DFT results

With PW6B95-D3(BJ)//ωB97X-D3(BJ), we obtain for the gas-phase oxidative addition Ir(EtCp) + HI → IrH(EtCp)I (remark: the same calculation in ωB97M-V missed its lab check on transition metals' reaction enthalpies; strong spin-orbit coupling is left out) a H(products) − H(reactants) at 298 K of -383.7 kJ/mol.
Calculations on the oxidative addition RuCl₂(CO)₂(g) + H₂(g) → RuH₂Cl₂(CO)₂(g) with PBE0-D3(BJ)//ωB97X-D3(BJ) (remark: the same calculation in ωB97M-V missed its lab check on transition metals' reaction enthalpies; a species has a lower, rearranged form) yield a H(products) − H(reactants) at 298 K of 5.1 kJ/mol.
With RPBE//PBE0-D3(BJ), we obtain for the gas-phase reaction Al(CH3)2I → Al(CH3) + CH3I (remark: not checked against measurements) a 298 K enthalpy of reaction of 286.0 kJ/mol.
Calculations on the gas-phase reaction CHCCHCCF2 → CHCCCCF2 + H with optB88-vdW//PBE0-D3(BJ) yield a 298 K enthalpy of reaction of 316.9 kJ/mol.
With PW6B95-D3(BJ)//ωB97X-D3(BJ), we obtain for the gas-phase reaction Hf(CH3)2Cp2 + Si(OH)2(OSiH3)2 → Hf(OSi(OH)(OSiH3)2)(CH3)Cp2 + CH4 (second reactant: a molecular model of a geminal silanol; surface modeled: silica) (remark: not checked against measurements) a H(products) − H(reactants) at 298 K of -213.0 kJ/mol.
With CCSD(T)//PBE0-D3(BJ), we obtain for the gas-phase reaction Sc(NMe2)3 → ScH(NMe2)2 + MeN=CH2 (remark: not checked against measurements) a molar enthalpy of reaction, Δ_rH_m, at 298 K of 197.2 kJ/mol.
With r²SCAN-D4//PBE0-D3(BJ), we obtain for the gas-phase reaction ZnI2 + HF → ZnFI + HI (remark: not checked against measurements) a molar enthalpy of reaction, Δ_rH_m, at 298 K of 77.2 kJ/mol.
Calculations on the gas-phase reaction ZnMe(NiPr2) → ZnHMe + iPrN=CMe2 with CCSD(T)//PBE0-D3(BJ) (remark: not checked against measurements) yield a molar enthalpy of reaction, Δ_rH_m, at 298 K of 107.1 kJ/mol.
With ωB97M-V//PBE0-D3(BJ), we obtain for the gas-phase reaction Al(C2H5)Cl2 → AlHCl2 + C2H4 (remark: this method missed its lab check) a 298 K enthalpy of reaction of 130.2 kJ/mol.
Calculations on the gas-phase oxygen atom transfer reaction WOCl₄ + CO → WCl₄ + CO₂ with PBE0-D3(BJ)//ωB97X-D3(BJ) (remark: the same calculation in ωB97M-V missed its lab check on transition metals' reaction enthalpies; strong spin-orbit coupling is left out) yield a H(products) − H(reactants) at 298 K of 0.8 kJ/mol.
With ωB97M(2)//PBE0-D3(BJ), we obtain for the gas-phase reaction HfCl3(NHiPr) → HfHCl3 + HN=CMe2 (remark: not checked against measurements) a molar enthalpy of reaction, Δ_rH_m, at 298 K of 217.6 kJ/mol.
Calculations on the gas-phase reaction Zn(C2H5)Cl → ZnHCl + C2H4 with CCSD(T)//PBE0-D3(BJ) (remark: not checked against measurements) yield a 298 K enthalpy of reaction of 113.3 kJ/mol.
Calculations on the gas-phase reaction AlH2(OSiMe3) → AlH + SiMe3(OH) with ωB97M-V//PBE0-D3(BJ) (remark: not checked against measurements) yield a molar enthalpy of reaction, Δ_rH_m, at 298 K of 269.8 kJ/mol, a reaction Gibbs energy, ΔrG, at T = 298 K and p = 1 bar of 233 kJ/mol, a reaction Gibbs energy, ΔrG, at T = 500 K and p = 1 bar of 206 kJ/mol and a reaction Gibbs energy, ΔrG, at T = 700 K and p = 1 bar of 178 kJ/mol.
With r²SCAN-D4//ωB97X-D3(BJ), we obtain for the insertion channel of the gas-phase SiF₂ + SnCl₄ reaction leading to Sn(SiClF₂)Cl₃ a H(products) − H(reactants) at 298 K of -192.8 kJ/mol.
With r²SCAN+rVV10//PBE0-D3(BJ), we obtain for the gas-phase reaction Al(N(CH3)2)2(iPr-amd) → Al(CH3CH(CH3)NC(CH2)NCH(CH3)CH3)(N(CH3)2) + HN(CH3)2 (iPr-amd: N,N'-diisopropylacetamidinate) (remark: not checked against measurements) a 298 K enthalpy of reaction of 234.6 kJ/mol.
Calculations on the gas-phase reaction CHCCHCCHCHO → CHCCCCHCHO + H with ωB97M(2)//PBE0-D3(BJ) (remark: not checked against measurements) yield a 298 K enthalpy of reaction of 340.6 kJ/mol.